As1 Ca2 Li1 S4 Y2 in C2/m, No. 12 | TASK | calculated difference between the minimum direct gap and the fundamental gap with the TASK functional 0.23 eV